Simulation summary

At the GGA-PBEsol level, the Y_Sr defect in NbTiSrBaO6 in F-43m (1 of 4 replaced) (remark: doubtful: the result may have an error that comes from the set-up or the analysis) shows an average nearest-neighbor distance at the 12-coordinate dopant site of 2.779 angstrom.
According to r²SCAN, the Sr_Rb defect in VRb2Cl4Br2 in I4/mmm (1 of 8 replaced) (remark: doubtful: the result may have an error that comes from the set-up or the analysis) has an average nearest-neighbor distance at the 12-coordinate dopant site of 3.470 angstrom.
According to GGA-PBEsol, the Hf_Pu defect in Ru3PuC in Pm-3m (Hf doping level: 25%) has an average nearest-neighbor distance at the 12-coordinate dopant site of 2.860 angstrom.
According to r²SCAN, the Ga_Al defect (site 1 of 2) in AlCu3 in P3m1 (Ga doping level: 12.5%) has an average nearest-neighbor distance at the 12-coordinate dopant site of 2.614 angstrom and a relative variation of the volume per atom of -0.034 %.
According to r²SCAN, a substitutional vanadium impurity at the Co site in Co3Si in P63/mmc (1 of 18 replaced) has an average nearest-neighbor distance at the 12-coordinate dopant site of 2.462 angstrom and a relative variation of the volume per atom of 1.490 %.
At the r²SCAN level, the Co_Fe defect in hcp iron (1 of 36 replaced) (remark: doubtful: the cells may be in different spin or electronic states, so their differences needn't come from the stated change) shows an average nearest-neighbor distance at the 12-coordinate dopant site of 2.563 angstrom.
At the r²SCAN level, the Rh_Ti defect in SnTi3 in Pm-3m (1 of 24 replaced) shows an average nearest-neighbor distance at the 12-coordinate dopant site of 2.913 angstrom and a relative variation of the volume per atom of -0.953 %.
At the r²SCAN level, Co substituting for Pt (site 2 of 3) in FePt5 in C2/m (1 in 40) (remark: doubtful: the cells may be in different spin or electronic states, so their differences needn't come from the stated change) shows an average nearest-neighbor distance at the 12-coordinate dopant site of 2.741 angstrom and a relative variation of the volume per atom of -0.384 %.